Computed values

formula  theory  remark  reaction energy of formation from gaseous CH4 and gaseous H2 [eV]
adsorbed C2H5 on Al/Ru-terminated RuAl(110)  r2SCAN+rVV10//rev-vdW-DF2  the same calculation in rev-vdW-DF2 missed its lab check; the slab's lower magnetic state isn't used  0.74